Simulation summary

rev-vdW-DF2 run on reaction HF* → F* + H* on Si/Ti-terminated C54-TiSi2(131) (axes a < b < c) finished: F-H distance in the transition state (breaking bond) = 1.09 Å, magnitude of the transition state's imaginary frequency (rigid slab) = 227 cm-1, net Bader charge on the adsorbate in the transition state = -0.28 e, zero-point correction to the forward barrier = -0.06 eV
rev-vdW-DF2 run on HF* → F* + H* on F-precovered Rh(111) (13.9 F atoms/nm²), lateral cell area: 1.01 nm² finished: F-H distance in the transition state (breaking bond) = 1.63 Å, magnitude of the transition state's imaginary frequency (rigid slab) = 167 cm-1, net Bader charge on the adsorbate in the transition state = -0.31 e, zero-point correction to the forward barrier = -0.13 eV
rev-vdW-DF2 run on HF* dissociation to F* and H* on the Si-terminated TaSi2(10-12) surface finished: F-H distance in the transition state (breaking bond) = 1.16 Å, magnitude of the transition state's imaginary frequency (rigid slab) = 844 cm-1, net Bader charge on the adsorbate in the transition state = -0.41 e, zero-point correction to the forward barrier = -0.12 eV
rev-vdW-DF2 run on elementary step HF(ads) + O(ads) → OH(ads) + F(ads) on Co(0001) finished: F-H distance in the transition state (breaking bond) = 1.21 Å, H-O distance in the transition state (forming bond) = 1.18 Å, magnitude of the transition state's imaginary frequency (rigid slab) = 612 cm-1, net Bader charge on the adsorbate in the transition state = -1.15 e, zero-point correction to the forward barrier = -0.05 eV
rev-vdW-DF2 run on decomposition of the HF adsorbate to F and H adatoms on molybdenum (110) finished: F-H distance in the transition state (breaking bond) = 1.16 Å, magnitude of the transition state's imaginary frequency (rigid slab) = 936 cm-1, net Bader charge on the adsorbate in the transition state = -0.46 e, zero-point correction to the forward barrier = -0.12 eV